Calculated properties

formula & space group & method & result \\
\hline
Al7Cu2Mg3 & R-3m & r2SCAN & Bader partial charge averaged over Mg sites 1.57 e; Bader partial charge averaged over Cu sites -2.45 e; Bader partial charge averaged over Al sites 0.03 e \\
SnMnTl2Se4 & I-42m & r²SCAN+rVV10 & Bader partial charge averaged over Tl sites 0.57 e; Bader partial charge averaged over Mn sites 1.11 e; Bader partial charge averaged over Sn sites 1.25 e; Bader partial charge averaged over Se sites -0.88 e \\
ULiRbCl5 & C2/c & r²SCAN+U & Bader partial charge averaged over Rb sites 0.89 e; Bader partial charge averaged over Li sites 0.91 e; Bader partial charge averaged over U sites 2.15 e; Bader partial charge averaged over Cl sites -0.79 e \\
Ni9Ti2Hf & P4/mmm & r2SCAN & Bader partial charge averaged over Hf sites 1.60 e; Bader partial charge averaged over Ti sites 1.47 e; Bader partial charge averaged over Ni sites -0.50 e \\
In2ScF6 & P-1 & r2SCAN & Bader partial charge averaged over Sc sites 2.25 e; Bader partial charge averaged over In sites 1.21 e; Bader partial charge averaged over F sites -0.78 e \\
BiInRuO6 & P-31c & r2SCAN & Bader partial charge averaged over Bi sites 2.23 e; Bader partial charge averaged over In sites 2.00 e; Bader partial charge averaged over Ru sites 2.16 e; Bader partial charge averaged over O sites -1.07 e \\
PtNi2La & R-3m & r2SCAN & Bader partial charge averaged over La sites 1.39 e; Bader partial charge averaged over Ni sites -0.23 e; Bader partial charge averaged over Pt sites -0.94 e \\
Na3H2At & I4/mmm & r2SCAN & Bader partial charge averaged over Na sites 0.85 e; Bader partial charge averaged over H sites -0.82 e; Bader partial charge averaged over At sites -0.90 e \\
Ru5TaY2Si2 & P4/mbm & r2SCAN & Bader partial charge averaged over Y sites 1.68 e; Bader partial charge averaged over Ta sites 1.24 e; Bader partial charge averaged over Ru sites -1.10 e; Bader partial charge averaged over Si sites 0.45 e \\
AuRh6Hf5 & Immm & r2SCAN & Bader partial charge averaged over Hf sites 1.71 e; Bader partial charge averaged over Rh sites -1.29 e; Bader partial charge averaged over Au sites -0.80 e \\
GaRb6As3 & P21/m & r²SCAN+rVV10 & Bader partial charge averaged over Rb sites 0.71 e; Bader partial charge averaged over Ga sites 0.40 e; Bader partial charge averaged over As sites -1.55 e \\
La2P3 & R-3m & r2SCAN & Bader partial charge averaged over La sites 1.65 e; Bader partial charge averaged over P sites -1.10 e \\
Zn2AgBa & R3m & r2SCAN & Bader partial charge averaged over Ba sites 1.19 e; Bader partial charge averaged over Ag sites -0.71 e; Bader partial charge averaged over Zn sites -0.24 e \\
ZnAg3La6 & P21/m & r2SCAN & Bader partial charge averaged over La sites 1.00 e; Bader partial charge averaged over Ag sites -1.46 e; Bader partial charge averaged over Zn sites -1.59 e \\
NiN8H12O6 & P-3c1 & r²SCAN+rVV10 & Bader partial charge averaged over Ni sites 1.18 e; Bader partial charge averaged over O sites -0.58 e; Bader partial charge averaged over N sites -0.36 e; Bader partial charge averaged over H sites 0.43 e \\
NiHCl4 & P-1 & r²SCAN+U+rVV10 & Bader partial charge averaged over Ni sites 1.16 e; Bader partial charge averaged over H sites 0.36 e; Bader partial charge averaged over Cl sites -0.38 e \\
VLaSrO4 & Cc & r²SCAN+U & Bader partial charge averaged over Sr sites 1.58 e; Bader partial charge averaged over La sites 2.09 e; Bader partial charge averaged over V sites 1.91 e; Bader partial charge averaged over O sites -1.39 e \\
BiSn2Au & Cmcm & r²SCAN+rVV10 & Bader partial charge averaged over Au sites -0.86 e; Bader partial charge averaged over Sn sites 0.47 e; Bader partial charge averaged over Bi sites -0.07 e \\
Cu2Y3Si4 & C2/m & r2SCAN & Bader partial charge averaged over Y sites 1.70 e; Bader partial charge averaged over Cu sites -0.78 e; Bader partial charge averaged over Si sites -0.88 e \\
W5Ta6Ge & Immm & r2SCAN & Bader partial charge averaged over Ta sites 0.75 e; Bader partial charge averaged over W sites -0.72 e; Bader partial charge averaged over Ge sites -0.90 e \\
Rh3Cr & Pm-3m & r2SCAN & Bader partial charge averaged over Cr sites 1.03 e; Bader partial charge averaged over Rh sites -0.34 e \\
Dion–Jacobson layered perovskite Nb2LaCsO7 & - & r2SCAN & Bader partial charge averaged over Cs sites 0.90 e; Bader partial charge averaged over La sites 2.20 e; Bader partial charge averaged over Nb sites 2.84 e; Bader partial charge averaged over O sites -1.25 e \\
Hf4C2BiP & P-6m2 & r2SCAN & Bader partial charge averaged over Hf sites 1.76 e; Bader partial charge averaged over C sites -2.26 e; Bader partial charge averaged over Bi sites -0.92 e; Bader partial charge averaged over P sites -1.62 e \\
Rb2SiTeSeS & C2/m & r²SCAN+rVV10 & Bader partial charge averaged over Rb sites 0.81 e; Bader partial charge averaged over Si sites 2.10 e; Bader partial charge averaged over Te sites -0.99 e; Bader partial charge averaged over Se sites -1.32 e; Bader partial charge averaged over S sites -1.43 e \\
ZrFeKS3 & Cmcm & r2SCAN & Bader partial charge averaged over K sites 0.84 e; Bader partial charge averaged over Fe sites 0.80 e; Bader partial charge averaged over Zr sites 2.03 e; Bader partial charge averaged over S sites -1.22 e \\
Ag2BaGeTe4 & I222 & r²SCAN+rVV10 & Bader partial charge averaged over Ag sites 0.14 e; Bader partial charge averaged over Ba sites 1.43 e; Bader partial charge averaged over Ge sites 0.46 e; Bader partial charge averaged over Te sites -0.54 e \\
Ti2Cs5S6 & C2/c & r²SCAN+rVV10 & Bader partial charge averaged over Cs sites 0.81 e; Bader partial charge averaged over Ti sites 1.71 e; Bader partial charge averaged over S sites -1.24 e \\
alpha-lead dioxide & - & r2SCAN & Bader partial charge averaged over Pb sites 2.19 e; Bader partial charge averaged over O sites -1.09 e \\
PdCd2Cl6 & C2/c & r²SCAN+rVV10 & Bader partial charge averaged over Cd sites 1.20 e; Bader partial charge averaged over Pd sites 0.70 e; Bader partial charge averaged over Cl sites -0.52 e \\
Al3Zn5 & Cmmm & r2SCAN & Bader partial charge averaged over Zn sites -0.33 e; Bader partial charge averaged over Al sites 0.55 e \\
Sn2Zn2ScY & P63/mmc & r2SCAN & Bader partial charge averaged over Y sites 1.63 e; Bader partial charge averaged over Sc sites 1.49 e; Bader partial charge averaged over Zn sites -0.44 e; Bader partial charge averaged over Sn sites -1.12 e \\
Tl2HfCl6 (thallium hafnium chloride) & Fm-3m & r²SCAN+rVV10 & Bader partial charge averaged over Tl sites 0.81 e; Bader partial charge averaged over Hf sites 2.49 e; Bader partial charge averaged over Cl sites -0.68 e \\